First-principles data

r2SCAN predicts that TaNiRuPd (Pmmm) has a bulk resistivity times mean free path along the axis where the product is largest of 19.2 ×10⁻¹⁶ Ω m² and a spin polarization of the current of -14 %. r2SCAN gives Ca$_2$TiRh$_4$As$_3$ (P$\bar{4}$m2) a bulk resistivity times mean free path along the axis where the product is largest of 39.2 ×10⁻¹⁶ Ω m². r2SCAN gives WFe$_2$Ni$_6$ (C2/m) a bulk resistivity times mean free path along the axis where the product is largest of 16.0 ×10⁻¹⁶ Ω m² and a spin polarization of the current of 19 %. r2SCAN predicts that SrFeCoSi2 (I-4m2) has a bulk resistivity times mean free path along the axis where the product is largest of 25.8 ×10⁻¹⁶ Ω m² and a spin polarization of the current of 48 %. r2SCAN predicts that La$_3$Au$_2$Zn$_2$Ge$_4$ (Immm) has a bulk resistivity times mean free path along the axis where the product is largest of 66.4 ×10⁻¹⁶ Ω m². r2SCAN gives Ni$_3$Rh$_2$B$_2$ (C2/m) a bulk resistivity times mean free path along the axis where the product is largest of 9.96 ×10⁻¹⁶ Ω m². r2SCAN predicts that Ni15Al4Si (P4/mmm) has a bulk resistivity times mean free path along the axis where the product is largest of 19.5 ×10⁻¹⁶ Ω m² and a spin polarization of the current of 12 %. r2SCAN gives WIr3Ga2 (P4/mmm) a bulk resistivity times mean free path along the axis where the product is largest of 13.6 ×10⁻¹⁶ Ω m². r2SCAN predicts that Fe$_6$GeSi (P4/mmm) has a bulk resistivity times mean free path along the axis where the product is largest of 8.85 ×10⁻¹⁶ Ω m² and a spin polarization of the current of 64 %. r2SCAN predicts that LaAu2Ga2Sn (P-3m1) has a bulk resistivity times mean free path along the axis where the product is largest of 22.5 ×10⁻¹⁶ Ω m². r2SCAN predicts that V5Cr4Pd (P4/mmm) has a bulk resistivity times mean free path along the axis where the product is largest of 22.0 ×10⁻¹⁶ Ω m² and a spin polarization of the current of -23 %. r2SCAN predicts that Ca$_3$NiCu$_2$Al$_6$ (R$\bar{3}$m) has a bulk resistivity times mean free path along the axis where the product is largest of 21.7 ×10⁻¹⁶ Ω m². r2SCAN gives BaInSn (P$\bar{6}$m2) a bulk resistivity times mean free path along the axis where the product is largest of 42.8 ×10⁻¹⁶ Ω m². r2SCAN predicts that Pd2SnSb (Pmma) has a bulk resistivity times mean free path along the axis where the product is largest of 13.9 ×10⁻¹⁶ Ω m². r2SCAN predicts that MgRuP (P$\bar{6}$2m) has a bulk resistivity times mean free path along the axis where the product is largest of 69.0 ×10⁻¹⁶ Ω m². r2SCAN predicts that LaY3 (R-3m) has a bulk resistivity times mean free path along the axis where the product is largest of 41.1 ×10⁻¹⁶ Ω m². r2SCAN predicts that YPt2O6 (P-31m) has a bulk resistivity times mean free path along the axis where the product is largest of 49.5 ×10⁻¹⁶ Ω m² and a spin polarization of the current of -95 %. r2SCAN predicts that La$_2$Pd$_6$BAs (R$\bar{3}$m) has a bulk resistivity times mean free path along the axis where the product is largest of 34.2 ×10⁻¹⁶ Ω m². r2SCAN gives Sc$_5$Mg$_4$ (P6$_3$/mcm) a bulk resistivity times mean free path along the axis where the product is largest of 23.1 ×10⁻¹⁶ Ω m². r2SCAN gives LaPtAuGa$_2$ (P4/nmm) a bulk resistivity times mean free path along the axis where the product is largest of 81.6 ×10⁻¹⁶ Ω m². r2SCAN+rVV10 predicts that Cr$_2$VTe$_6$ (C2/m) has a bulk resistivity times mean free path along the axis where the product is largest of 87.2 ×10⁻¹⁶ Ω m². r2SCAN predicts that La$_6$IrAg$_5$ (Cmmm) has a bulk resistivity times mean free path along the axis where the product is largest of 21.7 ×10⁻¹⁶ Ω m². r2SCAN gives LaMgPd$_2$Ga$_2$ (P$\bar{3}$m1) a bulk resistivity times mean free path along the axis where the product is largest of 18.5 ×10⁻¹⁶ Ω m². r2SCAN gives PdPtZn (Cm) a bulk resistivity times mean free path along the axis where the product is largest of 12.5 ×10⁻¹⁶ Ω m².